Computed values

the aqueous cleavage of the Si-O bond of Si(CH3)2-O in the ring Si(CH3)2O(SiH2O)3 (a cluster model of a low-k organosilicate) by HF2⁻ (3 further explicit waters, etchant at 1 mol/L, associative path) was studied in ωB97M-V/C-PCM//B3LYP-D4 (remark: this method missed its lab check), where its ΔG‡(25 °C, largest rise from reactants or any earlier minimum) equals 79.5 kJ mol⁻¹ and its log10 of the reaction rate per bond in 1/s from the Eyring equation at 25 °C with 1 M etchant equals -1.1.
Within DD-r2SCAN, the arsenic–scandium complex (As_Si–Sc_Si) in 4H-silicon carbide (space group P63mc, no. 186) (in its lowest form at each charge) (remark: not checked against measurements) is found to have a P_min (q = 0), lowest principal value of the elastic dipole tensor P_ij (P > 0 for expansion) of 12.5 eV, a middle principal value of the elastic dipole tensor P_ij at q = 0 (positive = expands the crystal) of 19.3 eV and a largest principal value of the elastic dipole tensor in charge state 0 (positive for lattice expansion) of 19.3 eV.
the reaction SiH3CH3* → CH3* + SiH3* on Si-terminated NiSi2(111) precovered with 5.2 CH2CHCH2 per nm² (1.15 nm² cell) was studied in optB88-vdW//rev-vdW-DF2 (remark: the same calculation in rev-vdW-DF2 missed its lab check on clean surfaces' barriers; the surface itself rearranges; the layer has a lower arrangement that the search missed; the barrier may be too high, as the path starts above the reactants' lowest state; the layer rearranges into a higher form than its reference, and a lower one may exist; the search may have missed a lower arrangement of the layer), where its barrier height from the adsorbed reactant to the transition state equals 3.53 eV and its activation energy of the reverse reaction from the separately adsorbed products equals 3.33 eV.
The chlorine–yttrium complex (Cl_O–Y_Zr) in m-zirconia (charge +1, spin 1/2, on the O site with 3 Zr at a mean 2.09 Å, about C1 symmetry, nucleus: Cl with 2 O at 2.37 to 2.70 Å, 3 Zr at 2.47 to 3.03 Å and 1 Y at 2.74 Å, part of the defect, 2.37 Å from the atom with the most spin) was studied in hybrid DFT (HSE06) (remark: this charge is never the stable one; the isotropic part lacks core polarization; in a test radical the isotropic part was over 25% off the all-electron value), where its isotropic part of the ³⁵Cl hyperfine interaction equals 67.8 MHz and its anisotropic ³⁵Cl hyperfine parameter b (A∥ = a + 2b) equals 26.4 MHz.
Within DFT (r2SCAN), the arsenic–carbon complex (As_Si–C_O) in alpha-quartz silica (space group P3221, no. 154) (net spin 1 μB at charge 0 and 0 μB at charge -1) (remark: it has rearranged away from the named sites; such values missed their lab check) is found to have a lattice relaxation energy in charge state 0, starting from the relaxed structure of charge state -1 of 1.19 eV, a HR factor, q = 0, starting at the q = -1 geometry of 28, an effective phonon energy at charge 0, 0/-1 configuration coordinate of 34 meV, a lattice relaxation energy in charge state -1, starting from the relaxed structure of charge state 0 of 1.21 eV, a HR factor, q = -1, starting at the q = 0 geometry of 27 and an effective phonon energy at charge -1, 0/-1 configuration coordinate of 37 meV.
the NH3* → NH2* + H* step on rhodium(111) carrying 2.5 preadsorbed N,N'-dimethylacetamidinate (Me-amd) ligands per nm² (1.57 nm² cell, Me-amd: N,N'-dimethylacetamidinate) was studied in optB88-vdW//rev-vdW-DF2 (remark: not checked against measurements), where its surface reaction energy ΔE, each adsorbate in its own cell equals 0.05 eV.
Within LAK on r2SCAN geometries, an O atom (bonded to 1 In, 1 Ga and 1 Zn; 3.99 Å from the defect) at an O vacancy holding two H (charge +2; as one H on metal and a hydroxyl; the missing O was bonded to 3 In and 1 Zn; nearest metals In at 2.0 Å, Zn at 2.3 Å, In at 2.4 Å, In at 2.8 Å and Zn at 2.8 Å) in amorphous oxide with a metal composition of In:Ga:Zn = 2:1:3 (remark: such values missed their lab check; a learned potential made the glass) is found to have a ¹⁷O quadrupole coupling C_Q (eQV_zz/h) of 3.69 MHz.
Within DFT (r2SCAN), Nb migration by the interstitial mechanism in HfC (space group Fm-3m) (remark: not checked against measurements) is found to have a migration energy for three-dimensional diffusion of 1.54 eV and a transition-state solution energy of Nb, highest saddle, vs. elemental bulk Nb of 11.20 eV.
Within HSE06-D3//r2SCAN+rVV10, O2 adsorbed on β-Si3N4(0001) with 6.0 Si-H and 6.0 NH per nm² (coverage 0.67 per nm², reacted: O2H (with H from the surface, on Si)) (remark: not checked against measurements; other products may be lower) is found to have an E_ads for reactive adsorption from the gas phase (negative if exothermic) of -2.43 eV.
Within HSE06 ΔSCF, an O atom (bonded to 1 H at 0.98 Å, 2 In at 2.11 to 2.26 Å and 1 Zn at 2.18 Å; bonded to the added H; 6.2 Å into the amorphous In3GaZn2O8 from the interface) at an O vacancy with added 2 H (charge +4; 6.8 Å into the amorphous In3GaZn2O8 from the interface) in a stack of amorphous Al2O3 film on amorphous In3GaZn2O8 (remark: atoms' shifts narrowly missed their lab check; one small model of the interface; includes a wider rearrangement of the stack; an unsure alignment; the passivant doesn't stay bonded at the defect; the defect has rebonded away from its first site) is found to have an O 1s core-level shift (CLS) referenced to the same atom in the defect-free cell of 2.60 eV.
Within a mean-field microkinetic model on rev-vdW-DF2 (worse than guessing on published processes), thermal ALD of TiSi2 on Si/Ti-terminated C54-TiSi2(131) (axes a < b < c) from Ti(N(CH3)2)2Cl2, then SiH4, then H2 (doses: 10 Pa for 2 s then 100 Pa for 10 s then 100 Pa for 10 s, with 5 s purges) (remark: this model missed its lab check; growth from the precursor alone may be false; the model has no sink for the precursor's carbon, so any that stays limits growth; some by-products' volatility is assumed; saturation is unsure, as dense layers rebuild the surface; rests on which adsorbates are assumed to crowd each other; the precursor may go on decomposing, so the real window may end far lower; the film may be impure) is found to have a lower limit of the ALD temperature window (scanned from 50 to 400 °C) of 400 °C.
Within HSE06 on r2SCAN geometries, a Ga atom (bonded to 4 O at 1.78 to 1.89 Å) in amorphous Ga-Zn oxide (Ga:Zn = 1:1) (defect-free, quenched sample 8) (remark: such values missed their lab check; a learned potential made the glass) is found to have a ⁷¹Ga quadrupolar coupling constant C_Q of -18.2 MHz.
Within ωB97M-V//ωB97X-D3(BJ), the gas-phase dissociation SeH(SMe)⁺ → SeH + SMe⁺ (rearranged) (remark: not checked against measurements) is found to have a ΔE_diss(0 K) of 1.85 eV.
Within DD-r2SCAN, the platinum–oxygen complex (Pt_Si–O_i) in diamond cubic silicon (in its lowest form at each charge) is found to have a P_min (q = 0), lowest principal value of the elastic dipole tensor P_ij (P > 0 for expansion) of -3.3 eV, a middle principal value of the elastic dipole tensor P_ij at q = 0 (positive = expands the crystal) of -0.7 eV and a largest principal value of the elastic dipole tensor in charge state 0 (positive for lattice expansion) of 21.7 eV.
The etch step *AsH2 + *AsH → *As + AsH3(g) (AsH3 forming from AsH2 and a neighbouring AsH; once the site has reacted with 3 HBr) on pristine GaAs(110) (1.35 nm² cell) was studied in r2SCAN+rVV10 (remark: charges from the smooth valence density), where its transition-state Bader charge q of the reacting gallium atom equals 0.76 e and its transition-state Bader charge q of the reacting hydrogen atom equals 0.05 e.
Within DFT (r2SCAN), niobium replacing boron (Nb_B) in cubic boron phosphide is found to have a d_min(Nb–P), q = +2 of 2.25 Å, an off-center displacement of Nb (charge state +2) of 0.85 Å, a d_min(Nb–P), q = +1 of 2.25 Å, an off-center displacement of Nb (charge state +1) of 0.97 Å, a d_min(Nb–P), q = 0 of 2.25 Å and an off-center displacement of Nb (charge state 0) of 0.19 Å.
An oxygen self-interstitial (O_i) in ordered Hf0.5Zr0.5O2 (space group Pc, no. 7) (net spin 1 μB at charge -1 and 0 μB at charge -2) was studied in DD-r2SCAN (remark: one charge is never the lowest (negative U); such values missed their lab check), where its lattice relaxation energy in charge state -1, starting from the relaxed structure of charge state -2 equals 1.52 eV, its HR factor, q = -1, starting at the q = -2 geometry equals 43, its effective phonon energy at charge -1, -1/-2 configuration coordinate equals 31 meV, its lattice relaxation energy in charge state -2, starting from the relaxed structure of charge state -1 equals 1.89 eV, its HR factor, q = -2, starting at the q = -1 geometry equals 48 and its effective phonon energy at charge -2, -1/-2 configuration coordinate equals 36 meV.
Within HSE06-D3//r2SCAN+rVV10, octafluorocyclobutane adsorbed on GaN(0001), with OH on three in four of the top Ga atoms and H2O on the rest (coverage 0.95 per nm², intact) (remark: not checked against measurements; the slab has an unscreened polarization field; the surface is metastable, as it has a lower form) is found to have an adsorbate binding energy E_b (more negative = stronger binding) of -0.26 eV.
Within DFT (r2SCAN), GaP (space group F-43m) (in shear on (111) along [-1-12], other stresses relaxed) is found to have a shear force per unit deformed area at 21% shear strain of 11.6 GPa, a shear force per unit deformed area at 24.5% shear strain of 13.0 GPa, a shear force per unit deformed area at 28% shear strain of 14.0 GPa, a shear force per unit deformed area at 30.2% shear strain of 14.1 GPa, a shear force per unit deformed area at 31.5% shear strain of 14.1 GPa and a shear force per unit deformed area at 33.2% shear strain of 13.8 GPa.
Within CCSD(T)//ωB97X-D3(BJ), the gas-phase dissociative electron attachment e⁻ + Si(NH2)(OMe)3 → Si(OMe)3 + NH2⁻ (remark: not checked against measurements) is found to have a thermochemical onset at 0 K of 4.24 eV.
Mg on Al's site next to O on N's site in wurtzite AlN (space group P63mc) (charge +1, spin 1/2, about Cs symmetry, nucleus: Mg with 3 N at 1.98 to 2.21 Å and 1 O at 2.02 Å, part of the defect, 2.21 Å from the atom with the most spin) was studied in r2SCAN on HSE06 geometries (remark: the sign means little, as η is near 1), where its ²⁵Mg quadrupolar coupling constant C_Q equals -16.0 MHz.
Within HISS, the nitrogen–vacancy complex (N_O–V_Ga) in monoclinic gallium oxide (on the Ga site with 4 O neighbours at a mean 1.84 Å and the O site with 3 Ga neighbours at a mean 1.87 Å, net spin 1 μB at charge -1 and 0 μB at charge -2, in a metastable form at charge -1) (remark: one charge is never the lowest (negative U); such values missed their lab check) is found to have a lattice relaxation energy in charge state -1, starting from the relaxed structure of charge state -2 of 1.75 eV, a HR factor, q = -1, starting at the q = -2 geometry of 52, an effective phonon energy at charge -1, -1/-2 configuration coordinate of 30 meV, a lattice relaxation energy in charge state -2, starting from the relaxed structure of charge state -1 of 1.90 eV, a HR factor, q = -2, starting at the q = -1 geometry of 49 and an effective phonon energy at charge -2, -1/-2 configuration coordinate of 36 meV.
the reaction CH3CH2OH* → CH3CH2O* + H* on Mo(110) precovered with 5.3 I per nm² (1.12 nm² cell) was studied in optB88-vdW//rev-vdW-DF2 (remark: the same calculation in rev-vdW-DF2 missed its lab check on clean surfaces' barriers; the layer rearranges into a higher form than its reference, and a lower one may exist; any barrier to entering the layer is left out), where its E_TS relative to the gas-phase reactant equals -0.32 eV.
Al(N(CH3)2)F2 adsorbed on Al/Ru-terminated RuAl(110) was studied in RPBE//rev-vdW-DF2 (remark: the same calculation in rev-vdW-DF2 missed its lab check on binding energies), where its Gibbs adsorption energy within the harmonic approximation at 200 °C and 10 Pa equals 0.32 eV, its Gibbs adsorption energy within the harmonic approximation at 300 °C and 10 Pa equals 0.60 eV and its Gibbs adsorption energy within the harmonic approximation at 400 °C and 10 Pa equals 0.88 eV.
Within hybrid DFT (HSE06), an N vacancy near the interface of HfO2 on GaN(0001) (4.1 Å into the GaN from interface 1, the Ga face, (0001), of GaN against HfO2, at a site bonded to 4 Ga) (remark: one site in one model; this method missed its lab check) is found to have an effective electron correlation energy, U_eff, of the defect in charge state +2 of -0.14 eV, an effective electron correlation energy, U_eff, of the defect in charge state +1 of 2.54 eV and an effective electron correlation energy, U_eff, of the defect in charge state 0 of 0.00 eV.
Within harmonic transition-state theory on rev-vdW-DF2, CH3CH(CH3)OH(ads) → CH3C(CH3)OH(ads) + H(ads) on Ru(0001) at a CH2CHCH2 precoverage of 2.9 nm⁻² (1.02 nm² cell) (remark: this method missed its lab check on clean surfaces' barriers; any barrier to entering the layer is left out; may be too fast, as any rise to the separated fragments isn't counted) is found to have a log10(s_r) at 300 °C, with s_r the reactive sticking coefficient without blocking by the layer of -6.2.
the product adduct in the gas-phase ligand-exchange reaction of MoO2F2 with BCl3 to give MoO2ClF and BCl2F (singlet) was studied in ωB97M-V//ωB97X-D3(BJ) (remark: not checked against measurements), where its H − H(separated reactants) at 298 K equals -65.0 kJ mol⁻¹.
Within HSE06 on r2SCAN geometries, an O atom (bonded to 4 In; 3.66 Å from the defect) at an O vacancy holding two H (charge +2; as one H on metal and a hydroxyl; the missing O was bonded to 3 In and 1 Ga; nearest metals In at 2.1 Å, Ga at 2.2 Å, In at 2.2 Å, In at 2.5 Å and In at 3.4 Å) in amorphous indium gallium oxide with an atomic In:Ga ratio of 3:1 (remark: such values missed their lab check; a learned potential made the glass) is found to have a ¹⁷O quadrupole coupling C_Q (eQV_zz/h) of -1.92 MHz.
The band of the O-H stretch of hydrogen-bonded OH bonded to Hf and two La (one mode per cell) at the reacting site after the step O-H* + HfCl4 → O-HfCl3* + HCl on hydroxylated hexagonal La2O3(0001), with 10.0 OH per nm² (1.2 nm² cell) was studied in DFT (PBEsol) (remark: not checked against measurements; one of several forms of this termination; the product may have lower forms), where its out-of-plane IR intensity per cell equals 3.0 km/mol.
The reaction In-O + NH3 → In-NH2 + H-O of one molecule with one In-O bond in amorphous InGaZnO4 (at one 2.13 Å bond picked as typical, with the attacked In bonded to 5 O, and the leaving O to 1 Ga, 2 Zn and 1 In at angles of 110°, 114° and 116° to the bond) was studied in r2SCAN+rVV10 (remark: barely checked against measurements; a learned potential made the glass; other bonds change too; probably about 0.2 eV too low, to judge by coupled cluster on molecules; the search is unsure in glasses with a metal), where its barrier height ΔE‡ relative to the infinitely separated molecule and glass equals 1.94 eV.
the gas-phase reaction of MoO2I2 with (CH3)3CNH2 giving MoO2((CH3)3CNH)I and HI was studied in transition-state theory with Eckart tunneling on r2SCAN-D4//ωB97X-D3(BJ) (remark: the same calculation in ωB97M-V missed its lab check on rates), where its log10 of the high-pressure-limit rate constant (cm³ molecule⁻¹ s⁻¹) at 100 °C equals -18.8, its log10 of the high-pressure-limit rate constant (cm³ molecule⁻¹ s⁻¹) at 200 °C equals -18.2, its log10 of the high-pressure-limit rate constant (cm³ molecule⁻¹ s⁻¹) at 300 °C equals -17.7 and its log10 of the high-pressure-limit rate constant (cm³ molecule⁻¹ s⁻¹) at 400 °C equals -17.4.
Within PBE0-D3(BJ)/SMD//B3LYP-D4, the aqueous cleavage of the Si-N bond of Si(OSi(OH)3)(OH)2-NHSiH3 (a cluster model of nitride with silica on it) by OH⁻ with N(CH3)4⁺ (3 further explicit waters, etchant at 1 mol/L, its parts already together, associative path) (remark: this method missed its lab check; ωB97M-V's Si-N barriers are far below those from measured etch rates) is found to have a ΔG‡(25 °C, largest rise from reactants or any earlier minimum) of 51.2 kJ mol⁻¹ and a log₁₀(k_TST/s⁻¹) per bond (25 °C, [preassociated etchant] = 1 M) of 3.8.